Calculated properties

## dicobalt carbide (Pnnm, #58)
HSE results
lowest ω_opt(Γ) (< 0 if imaginary): 140.4 cm⁻¹

## Ni4TeS3 (Pm)
rVV10 results
remark: without LO-TO splitting
highest Γ-point phonon frequency: 334 cm⁻¹

## Na₂LiInCl₆ (R3, #146)
r²SCAN results
remark: doubtful
hole effective mass (harmonic mean over directions): 4.287 m_0

## InAlGa₂Sb₄ (Amm2, #38)
LDA results
speed of sound (shear waves, polycrystal): 2.337 km/s
Debye temperature from elastic constants: 250.7 K

## NaLiO (F-43m)
HSE06+BSE results
EB of the lowest-lying direct exciton: 0.909 eV
lowest optically allowed excitonic transition energy: 3.733 eV
index of refraction at 589 nm (excitons included): 1.927

## Mg₂Sn₂P₃As (C2, #5), (001) in-plane biaxial strain of +1.5%
HSE results
theoretical energy gap: 1.8 eV

## GaSc₂Al₃N₆ (P3m1, #156)
GGA-PBEsol results
hole effective mass (harmonic mean over directions): 0.636 m_0

## TaWSe₃Te (P3m1, #156)
r2SCAN+D3(BJ) results
unit-cell edge length a: 3.427 Å
length of lattice vector c: 13.29 Å
ρ: 8.961 g/cm³
average nearest-neighbor distance: 2.594 Å

## TiMo₃Se₂Te₆ (P3m1, #156), [11̄00] axis strained uniaxially by -1%
HSE results
theoretical energy gap: 0.0 eV

## SrWO4 (P2/c)
GGA-PBEsol results
lowest ω_opt(Γ) (< 0 if imaginary): 64.70 cm⁻¹

## NbSe2 (P63/mmc)
HSE06+D3(BJ) results
formation enthalpy: -1.0 eV per atom

## rock-salt strontia (Fm3̄m, #225), (110) in-plane biaxial strain of -2.4%
GGA-PBEsol results
static k value: 18
expt.: unstrained SrO (Fm-3m): static permittivity = 13